Calculated properties

When SiMe3(NMe2) adsorbed on amorphous HfO2 with 6.7 OH per nm² (coverage 0.84 × 10¹⁴ cm⁻², molecular state) is calculated with r²SCAN+rVV10 (remark: one small patch, and a learned potential made the glass), the total Bader charge summed over the adsorbate atoms, net of nuclear charge is 0.02 e and the ΔE_vac on adsorption is -0.34 eV. We ran PBE0-D3(BJ) on gaseous WCl5 (remark: spin-orbit coupling is treated only roughly) and found that its shortest W–Cl bond distance between the central atom and a ligand is 2.219 Å, its longest tungsten-chlorine distance from centre to ligand is 2.300 Å, its intrinsic atomic orbital (IAO) charge of the central W atom is 1.24 e and its net atomic charge of the central tungsten atom by Bader partitioning is 2.30 e. When Zn,O-codoped wurtzite Al0.75Sc0.25N with 8.33% of the cation sites occupied by Zn and 8.33% of the anion sites by O (cell relaxed to zero stress, single Al32Sc12Zn4N44O4 SQS, lowest-energy polarization inversion path found with no imposed uniformity, 48 f.u.) is calculated with r²SCAN+rVV10, the VTS per cation is 22.94 Å^3, the ratio of lattice constants c/a at the transition state is 1.547 and the calculated Eg (at the transition state) is 2.86 eV. We ran r2SCAN meta-GGA on amorphous gallium zinc oxide (1:5 Ga:Zn) with one O replaced by N (where the host O had one 1.81 Å bond to Ga and two bonds to Zn of 1.86 and 1.92 Å) (remark: a learned potential made the glass; not checked against measurements, and a related check on crystals missed; the RPA puts such levels lower in energy; one site in one model; includes a lasting rearrangement of the glass) and found that its (+/−) charge transition level below the CBM is 0.25 eV. We ran PBE0-D3(BJ)/SMD//B3LYP-D4 with 12 explicit outer waters on the aqueous equilibrium [Ge(OH)4] + HF ⇌ [GeF(OH)3(H2O)] (remark: not checked against measurements, and ωB97M-V/SMD's mean absolute error on binding constants is 1.8 log units) and found that its decadic logarithm of Keq at 25 °C is 0.4. We ran PBEsol ΔSCF on r²SCAN+rVV10 geometries on a C atom (in a molecule with no bond to the surface; bonded to H, 2 C and Co; one of 5 alike) of intact adsorbed CoCp(CO)2 on amorphous SiO2 with 4.1 OH per nm² (coverage 0.69 per nm²) (remark: not checked against measurements; one small patch, and a learned potential made the glass; the surface is metastable, as it has a lower form) and found that its core-level C 1s binding-energy shift (relative to C bonded to H, 2 C and Co in gaseous CoCp(CO)2) is -0.58 eV. We ran HSE06 on r²SCAN geometries on an O atom (neighbours Zn at 1.92 Å (which has 4 O), In at 2.06 Å (6 O), In at 2.16 Å (6 O); 2.36 Å from the defect) at interstitial H (charge 0; as H on metal; nearest metals Zn at 1.7 Å, Ga at 2.1 Å, Ga at 2.6 Å, In at 2.9 Å and In at 3.3 Å) in a-InGaZnO4 obtained at a quenching rate of 3 K ps⁻¹ (remark: a learned potential made the glass; the structure isn't a minimum in HSE06; this form is never the stable one in HSE06) and found that its oxygen-17 isotropic hyperfine coupling (HFC) is -43.0 MHz, its ¹⁷O hyperfine principal value (smallest in magnitude) is -17.0 MHz, its principal value of A(¹⁷O) with the second-largest magnitude is -18.0 MHz and its principal value of A(¹⁷O) with the largest magnitude is -93.0 MHz. When Hf_Y in cubic Y2O3 (space group Ia-3) (charge +1, on the Y site with 6 O at 2.25 to 2.33 Å, atom: O with 1 Hf at 2.09 Å and 3 Y at 2.32 to 2.39 Å, 2.1 Å from the defect) is calculated with HSE06 ΔSCF on r²SCAN geometries (remark: such values missed their lab check), the O 1s core-level binding energy shift from the defect-free crystal is 0.64 eV.